Calculated properties

M08-HX run on CdZn2Te3 [Cc] finished: calculated largest eigenvalue gap in the neighborhood of the Fermi level = 4.604 eV, calculated gap between the highest occupied and lowest unoccupied levels = 4.604 eV
MVS run on TiAl7 [C2/m] finished: average DOS within approximately ±0.4 eV of the Fermi level = 0.446 states/eV per atom